Simulation summary

| compound | system | theory | remark | result |
|---|---|---|---|---|
| methylated a-SiO2 representing SiOCH, with surface densities of 2.8 nm⁻² for Si-CH3 and 1.4 nm⁻² for OH | reaction ethanedithiol → C2H5S2* + H* (by S-H scission, opening one of the surface's Si-O bonds; ethanedithiol = 1,2-ethanedithiol), 1.45 nm² cell, gas at 10 Pa | transition-state theory on rev-vdW-DF2//r²SCAN+rVV10 | this method missed its lab check on sticking probabilities; one patch of a glass that a learned potential made; the slab may have a lower form | activation energy of the reaction from the adsorbed state, from the local Arrhenius slope at 250 °C 1.33 eV; log10 k_fwd (k_fwd in s⁻¹, adsorbed reactant) at 250 °C -1.1; log10 of the reverse rate constant in s⁻¹ at 250 °C 6.2; log10(r_fwd / s⁻¹) per site at 250 °C, reverse reaction neglected -6.7 |
| a-Si3N4 with 4.3 NH2/nm² and 4.3 NH/nm² | reaction N-H* + HfCp(NMe2)3 → N-Hf(C5H5)(NMe2)2* + HNMe2 (HfCp(NMe2)3 = (cyclopentadienyl)tris(dimethylamido)hafnium) at a full inhibitor layer of butanal (bound by butanal → C4H8O*; 0.9 per nm²), 1.16 nm² cell, gas at 10 Pa | transition-state theory on r²SCAN+rVV10 | not checked against measurements; its edge-sharing tetrahedra may be unusually reactive; one patch of a glass that a learned potential made; the slab has a lower form; with estimated vibrations | activation energy of the reaction from the adsorbed state, from the local Arrhenius slope at 250 °C 0.70 eV; base-10 logarithm of the Arrhenius A factor for reaction from the adsorbed precursor state in s⁻¹ at 250 °C 11.1; log10 k_fwd (k_fwd in s⁻¹, adsorbed reactant) at 250 °C 4.3; log10 of the reverse rate constant in s⁻¹ at 250 °C 9.5; log10 of the reaction probability per impingement at T = 250 °C -4.6 |